We ran B3LYP-D4/C-PCM on the intermediate in the aqueous oxidation of the Si-H bond of SiH(SiH3)F-H (a cluster model of silicon) by H2O2 (3 further explicit waters, etchant at 1 mol/L, multistep oxidation; at this point: adduct) and found that its Si-H distance (bond to the leaving group) is 1.491 Å, its Si-O distance (new bond) is 1.938 Å and its angle between the new bond and the bond to the leaving group is 81 degrees.
We ran RPBE on r2SCAN+rVV10 geometries on a shorted capacitor of polar (Pca21) Hf0.5Zr0.5O2 (001) between O-ended RuO2(100) electrodes (8 cation planes thick, ordered alloy, rutile RuO2 strained to fit the film, abrupt single-domain model, polarization counted from cubic fluorite, with 1/2 N added for each outermost cation at its top interface, polarized toward the top interface) (remark: the same calculation in HSE06 missed its lab check; sensitive to spin) and found that its electron barrier (interface that the polarization points away from) is 3.32 eV, its electron barrier (interface that the polarization points toward) is 3.03 eV, its hole barrier (interface that the polarization points away from) is 0.89 eV and its hole barrier (interface that the polarization points toward) is 1.18 eV.
When Si on Ga's site at the As core of the perfect 60° dislocation in AsGa (space group #216) (Burgers vector 1/2⟨110⟩, line along ⟨110⟩, glide plane (111), core structure: glide set, with a 5/7 ring and a single period, one defect per 16.0 Å of line) is calculated with HSE06 on r2SCAN geometries (remark: the same calculation in r2SCAN missed its lab check in Si; includes the potential of a charged line, which depends on the cell), the binding energy to the dislocation (positive if they attract, Fermi level 0.17 eV above the valence band) is 0.55 eV and the binding energy to the dislocation (positive if they attract, Fermi level 1.08 eV above the valence band) is 0.55 eV.
We ran HSE06 on O-deficient site (V_O) with 2 H added, close to the a-La2O3/a-HfO2 interface (0.5 Å deep in a-HfO2, measured from interface 1) (remark: one site in one model; its depth differs with its charge) and found that its net spin moment (charge state +1) is 1 μB and its largest Hirshfeld spin of one atom, on La (charge state +1) is 0.22 μB.
We ran DD-PBE0 on HSE06 geometries on the point defect Sb_Hf in hafnon (HfO4Si) (charge -2, spin 1/2, about D2d symmetry, nucleus: O with 1 Si at 1.61 Å, 1 Hf at 2.13 Å and 1 Sb at 2.25 Å, 2.25 Å from the atom with the most spin, mean of 4 alike) (remark: this charge is never the stable one) and found that its isotropic ¹⁷O hyperfine coupling a is -5.81 MHz, its axial ¹⁷O hyperfine coupling b (A∥ = a + 2b) is -1.05 MHz, its quadrupole coupling eQVzz/h of ¹⁷O is -3.03 MHz and its net spin on the atom (in its Voronoi cell) is 0.019 electrons.
When an N atom (in C6H18HfN3; bonded to 2 C and Hf; one of 3 alike) of the adsorbed product of the step N-H* + Hf(NMe2)4 → N-Hf(NMe2)3* + HNMe2 on GaN(10-10) fully covered with Ga-NH2 and N-H groups (one NH2 per top Ga, one H per top N) (at a coverage of 1.01/nm²) is calculated with HSE06 ΔSCF on r2SCAN+rVV10 geometries (remark: not checked against measurements; the product may have lower forms), the core-level N 1s binding-energy shift (relative to N bonded to 2 C and Hf in gaseous Hf(NMe2)4) is -1.51 eV.
When BaTiO3 (perovskite, 8 f.u. cell, 6 Pb in place of Ba) (single SQS cell clamped at its stress-free shape and volume, P4mm space group, pseudocubic setting with a ≤ b ≤ c, one domain, T = 0 K) is calculated with r2SCAN+rVV10 with PBEsol's Born charges and ε∞ (remark: this method missed its lab check; the cell is polar, so this may be a frozen ferroelectric's response), the mean static permittivity is 98.9, the static permittivity along a is 135, the static permittivity along b is 135 and the static permittivity along c is 26.4.
We ran r2SCAN on Ge in the symmetric tilt Σ3(112)/[1-10] GB of fcc Ir (solute swapped for an Ir atom 0.5 Å from the plane of the boundary, one per 0.72 nm² of boundary area) (remark: this method missed its lab check) and found that its segregation energy from a substitutional site in bulk Ir (negative if bound) is -0.58 eV.
We ran PBEsol on a kink in the A-type step on the (111) surface of Pt (space group #225) (derived from the unreconstructed high-index (9 7 13) face with one kink every 6.9 Å and 9.3 Å wide terraces) and found that its lowering of the kink energy by relaxation is 114 meV and its number of missing neighbours per kink (within 3.32 Å, beyond the straight step's) is 1.
When an N atom (in H3N2; bonded to H and N, and to 2 Cu of the surface) of the adsorbed product of the step N2H4 → NHNH2* + H* (N2H4 dissociates at a bond to H) on bare Cu(110) (coverage 0.93 per nm²) is calculated with PBEsol ΔSCF on r2SCAN+rVV10 geometries (remark: the product may have lower forms), the core-level N 1s binding energy (from the Fermi level, calibrated to one measured line) is 398.92 eV.
We ran rev-vdW-DF2 on an adlayer of atomic N on Rh(100) (1.16 nm² cell) (remark: the surface itself rearranges; at best metastable in rev-vdW-DF2; may be far too high, as forms that rebuild the surface were set aside) and found that its mean formation energy per adsorbate (15.5 per nm², against N2(g)) is 0.50 eV.
When Cu_i at the Te core of the interstitial Frank partial dislocation in CdTe (space group #216) (1/3⟨111⟩ partial dislocation, line along ⟨110⟩, fault in the (111) plane, core configuration of lowest energy found, periodic images of the defect 18.5 Å apart along the line) is calculated with r2SCAN (remark: this method missed its lab check in Si; the clean core has a lower form, which was corrected for; the core shifts or is rebuilt, so it depends on the defects' spacing; includes the potential of a charged line, which depends on the cell), the binding energy to the dislocation (positive if they attract, Fermi level 0.27 eV above the valence band) is 1.04 eV and the binding energy to the dislocation (positive if they attract, Fermi level 1.13 eV above the valence band) is 1.89 eV.
We ran DD-RSH-CAM on Mg on Dy's site in Dy2O3 (space group Ia-3) (on the 8a site with 6 O neighbours at a mean 2.28 Å) (remark: a charge may not be stable; the host's gap may be too wide; this method missed its lab check; 4f levels left out) and found that its transition level above valence band (+3/+2) is 1.48 eV, its transition level below conduction band (+3/+2) is 5.25 eV, its transition level above valence band (+2/+1) is 1.57 eV and its transition level below conduction band (+2/+1) is 5.15 eV.
When the reaction H2(g) + Cl* → H* + HCl(g) (exchange with a surface group; the molecule's H atom bonds to the surface group's Cl atom, and the rest of the molecule stays on the surface) at a surface In atom on otherwise bare InP(111)A-(2 × 2) surface (co-adsorbed H on an adjacent P, slab supercell with 1.80 nm² surface area per side) is calculated with r2SCAN+rVV10 (remark: not checked against measurements; that state lies past the path's highest saddle), the adsorption energy before reaction (negative if bound) is -0.10 eV.
We ran r2SCAN+rVV10 on a single GaSe-type InS layer on a single SnSe2 layer in parallel orientation and AbC AbbA registry (stacking sequence read from the bottom up, capital letters denote anions, lattice-matched by strain) (remark: not checked against measurements) and found that its valence band maximum relative to the vacuum above (at 0.25 of the way from Γ to M) is -6.390 eV, its share of the valence band maximum on layer 1 from the bottom is 100 %, its share of the valence band maximum on layer 2 from the bottom is 0.00 %, its conduction band minimum relative to the vacuum above (at M) is -5.264 eV, its share of the conduction band minimum on layer 1 from the bottom is 97 % and its share of the conduction band minimum on layer 2 from the bottom is 3 %.
When TiBr4* on Al-terminated Al3Ti(110) precovered by C2H5* at 5.7 nm⁻² (surface cell area 1.4 nm²) is calculated with rev-vdW-DF2 (remark: this method missed its lab check on clean surfaces), the adsorption energy (negative if bound) is -0.39 eV.
When the transition state for conversion of InCl3 and HBr into InBrCl2 and HCl by homogeneous vapor-phase protonolysis (singlet pathway) is calculated with ωB97X-D3(BJ), the H-Cl distance (forming bond) is 1.66 Å and the H-Cl Mayer bond order (forming bond) is 0.38.
When the reaction SiCl3* → SiCl2* + Cl* on Ru/Si-terminated CsCl-type RuSi(110) precovered with 14.4 Si per nm² (0.97 nm² cell) is calculated with RPBE//rev-vdW-DF2 (remark: the surface itself rearranges), the reverse activation barrier from the separately adsorbed products is 0.74 eV.
We ran dielectric-dependent range-separated hybrid r2SCAN on Si-for-Se substitution in a freestanding 1T-phase ZrSe2 monolayer (remark: depends on the cell's size; a charge is only barely stable; such values missed their lab check) and found that its transition level above valence band (+1/0) is 1.12 eV, its transition level below conduction band (+1/0) is 0.71 eV and its transition level relative to the vacuum level (+1/0) is -5.38 eV.
When an O atom (bonded to 2 In, 1 Ga and 1 Zn; to 2 In and 1 Ga without the defect; 3.08 Å from the defect) at interstitial H (charge -1; as a hydroxyl; nearest metals Ga at 2.4 Å, Ga at 2.5 Å, In at 2.6 Å, Ga at 2.7 Å and In at 2.9 Å) in amorphous In-Ga-Zn oxide (In:Ga:Zn = 2:3:1) is calculated with LAK on r2SCAN geometries (remark: such values missed their lab check; a learned potential made the glass; it may ionize in a larger cell; metals trap two of the electrons, and in HSE06 such forms are almost never as stable as charge +1), the quadrupole coupling C_Q of ¹⁷O is 3.73 MHz.
When Al in place of Hf paired with a vacancy of O at the head-to-tail 90° domain wall on (011) in polar orthorhombic (Pca21) HfO2 (a twin that exchanges b and c, by the operation (a,c,b), charge +1, defect at (0.5, 0, 0.5) and (0.25, -0.25, 0.75) of the non-polar parent's cell, 3-fold O site, one defect per 74 Å² of wall) is calculated with PBEsol on r2SCAN+rVV10 geometries (remark: not checked against measurements; the periodic cell distorts the wall's potential step; uncorrected for its images' field, which can attract the wall), the size of its energy difference between the two domains is 0.894 eV.
When the reaction O-AlEt(OH)* + H2O → O-Al(OH)2* + C2H6 (co-reactant's ligand exchange; following O-H* + AlEt3 → O-AlEt2* + C2H6 and then O-AlEt2* + H2O → O-AlEt(OH)* + C2H6; the grafted Al is bonded to one O and one OH of the surface) on SiO2(101) (α-cristobalite, 4.9 single silanols/nm²) (1.63 nm² supercell) is calculated with transition-state theory on RPBE//r2SCAN+rVV10 (remark: r2SCAN+rVV10 missed its lab check on barriers), the log10 of the rate of crossing the barrier in s⁻¹ (from the gas at 1 Torr, per free site, 200 °C) is -4.6, the log10 of the rate of crossing the barrier in s⁻¹ (from the gas at 1 Torr, per free site, 300 °C) is -3.5, the log10 of the rate of crossing the barrier in s⁻¹ (from the gas at 1 Torr, per free site, 400 °C) is -2.7, the log10 of the rate constant of crossing the barrier in s⁻¹ (from the adsorbed state, 100 °C) is -5.3, the log10 of the rate constant of crossing the barrier in s⁻¹ (from the adsorbed state, 200 °C) is -1.5 and the log10 of the rate constant of crossing the barrier in s⁻¹ (from the adsorbed state, 300 °C) is 0.9.
We ran RPBE on r2SCAN geometries on substitutional Zn on the Ti site in amorphous TiSi (sample mean, one value per site) (remark: not checked against measurements; a learned potential made the glass; some hops end in hardly any well; only 2 sites gave a value; sites were chosen for an easy hop of the host's atom) and found that its barrier to hop into a neighbouring Ti vacancy is 0.19 eV.
When the point defect Co_C in diamond (C) (charge -2, spin 3/2, about Td symmetry, nucleus: C with 3 C at 1.49 Å and 1 Co at 1.78 Å, 1.78 Å from the atom with the most spin, mean of 4 alike) is calculated with DD-PBE0 on HSE06 geometries, the isotropic ¹³C hyperfine coupling a is -4.51 MHz, the axial ¹³C hyperfine coupling b (A∥ = a + 2b) is 5.95 MHz and the net spin on the atom (in its Voronoi cell) is 0.129 electrons.
When SiCl3I + HI → SiCl2I2 + HCl (gas-phase protonolysis) is calculated with ωB97M-V//ωB97X-D3(BJ), the Eckart tunneling factor at the highest transition state (100 °C) is 1.1, the Eckart tunneling factor at the highest transition state (200 °C) is 1.1, the Eckart tunneling factor at the highest transition state (300 °C) is 1 and the Eckart tunneling factor at the highest transition state (400 °C) is 1.
We ran ωB97M-V/SMD//B3LYP-D4 on B–N bond cleavage in B(NH2)(OH)–NHB(NH2)2 (cluster model of BN) by aqueous H3PO4 (1 M etchant, 3 more waters treated explicitly, associative channel) (remark: this method missed its lab check) and found that its Gibbs energy of the product complex relative to the separated reactants (25 °C) is -57.8 kJ/mol.
When the saddle point for the gas-phase HfCl4 + In(CH3)3 → Hf(CH3)Cl3 + In(CH3)2Cl ligand-exchange reaction (reaction step 2 of 2 on the singlet potential energy surface) is calculated with ωB97X-D3(BJ), the Hf-Cl distance (bond that the reaction breaks) is 2.66 Å, the Hf-Cl Mayer bond order (bond that the reaction breaks) is 0.46, the In-C distance (bond that the reaction breaks) is 3.26 Å, the In-C Mayer bond order (bond that the reaction breaks) is 0.08, the Hf-C distance (bond that the reaction forms) is 2.22 Å and the Hf-C Mayer bond order (bond that the reaction forms) is 1.03.
We ran r2SCAN on an O atom (bonded to 2 In and 2 Zn; 3.26 Å from the defect) at an O vacancy holding one H (charge -1; as H on metal; the missing O was bonded to 2 In and 2 Zn; nearest metals In at 2.0 Å, Zn at 2.0 Å, In at 2.1 Å, Zn at 2.3 Å and Ga at 3.4 Å) in a-In–Ga–Zn–O with cation ratio In:Ga:Zn = 2:1:2 (remark: not checked against measurements; a learned potential made the glass; it may ionize in a larger cell; metals trap two of the electrons, and in HSE06 such forms are almost never as stable as charge +1; without the cell's charged background, about 0.2 eV higher per unit of positive charge; with the core hole its sign may differ) and found that its initial-state O 1s binding-energy shift (relative to its element's mean in the defect-free film) is 0.05 eV and its initial-state O 1s binding-energy shift (relative to the same atom without the defect) is -0.10 eV.
We ran HSE06 ΔSCF on a Hf atom (bonded to 6 O at 1.94 to 2.56 Å; 2.5 Å from the defect's centre; 1.3 Å into the orthorhombic Hf0.5Zr0.5O2 from the interface) at an O vacancy (charge 0; 3.0 Å into the orthorhombic Hf0.5Zr0.5O2 from the interface) in a stack of orthorhombic Hf0.5Zr0.5O2(100) slab supported on non-crystalline SiO2 (remark: atoms' shifts narrowly missed their lab check; one small model of the interface; the alloy is an ordered stand-in; the frozen core made Hf's shifts 21% too large in test molecules) and found that its core-level Hf 4f binding-energy shift (relative to the mean line inside the orthorhombic Hf0.5Zr0.5O2 without the defect) is -0.77 eV.
When the removal of one surface atom as H2O(g) on fluorinated monoclinic HfO2(001) at 7.6 bridging F per square nanometre, following adsorption of 5.7 HF per square nanometre (1.05 nm² surface cell) is calculated with RPBE//r2SCAN+rVV10 (remark: not checked against measurements; a rebuilt layer, which a real surface needn't reach; an upper bound; the starting surface has a lower form), the removal energy (at the easiest site found, with any ligands taken from the surface) is 0.15 eV.
We ran rev-vdW-DF2 on the surface reaction Si2H6(ads) + I(ads) → SiH3SiH2(ads) + HI(ads) on Si-terminated TiSi(210) (lattice parameters b < c < a) (remark: this method missed its lab check; an adsorbate has partly split; only an estimate, as no saddle converged) and found that its activation barrier from the separately adsorbed reactants is 1.38 eV.
When a regular Si-O bond near the interface of HfO2 on Si(001) (0.4 Å into the Si from interface 1, the upper (001) face of Si against HfO2, total charge 0, reaction: Si-O + H2 → Si-H + H-O) is calculated with RPBE + transition-state theory with a kT/h prefactor (remark: one path at one site in one model; not checked against measurements), the log10 of the zero-point-corrected forward rate per second (at 125 °C) is -13.6 and the log10 of the zero-point-corrected forward rate per second (at 400 °C) is -2.6.